Computed values

Formula & Space group & Functional & Remark & Mixing energy relative to Li2Si2O5 and Li2Ge2O5 in the Ccc2 structure [meV/atom] \\
\hline
Li4SiGe3O10 & P1 & DFT (LDA) & - & 2.851 \\
monoclinic Li2SiGeO5 & Cc & WC & doubtful: it includes the strain energy of another functional's geometry & 6.363 \\